Compound; Case; Functional; Remark; Log10 of the uptake rate on W(110) over that on Si3N4 (150 °C); Log10 of the uptake rate on W(110) over that on Si3N4 (250 °C); Log10 of the uptake rate on W(110) over that on Si3N4 (350 °C)
bare W(110) versus amorphous Si₃N₄ with 4.3 NH₂ and 4.3 NH per nm²; "initial uptake of tetrakis(tert-butoxo)hafnium after the inhibitor 3-hexyne (100 Pa; a layer with a one-molecule gap in each cell wherever it stays), gas-phase precursor at a pressure of 10 Pa"; transition-state theory on r2SCAN+rVV10 (no better than guessing on published processes); "this method missed its lab check on sticking probabilities; first steps on ideal surfaces, not a film's selectivity; one patch of a glass that a learned potential made; the slab has a lower form; this approach missed its lab check on selectivity; uptake on W(110) is rough"; -9.0; -8.1; -6.8